First-principles data

[PET-MAD, on structures that it relaxed and DFT didn't] cubic Ba₂La₂Bi₃ (No. 199), (211) face (remark: on the second side of (211), next to Ba and La): MLIP activation barrier E_a for dissociation of adsorbed N₂ at MLIP-optimized geometries = 1.37 eV, E_ads(dissociated N₂, adjacent fragments, MLIP//MLIP) = -2.01 eV
[PET-MAD, on structures that it relaxed and DFT didn't] rhombohedral Li₃Ni₂ (No. 166), (0001) face (remark: on (0001), next to Li and Ni): MLIP activation barrier E_a for dissociation of adsorbed N₂ at MLIP-optimized geometries = 0.36 eV, E_ads(dissociated N₂, adjacent fragments, MLIP//MLIP) = -1.84 eV